Simulation summary

With DFT (LDA), we obtain for Sn₂As₂Se₅ (P3m1, No. 156) (remark: doubtful: it includes the strain energy of another functional's geometry) an energy relative to the P-3m1 order with 29% unlike pairs of 1.966 meV/atom.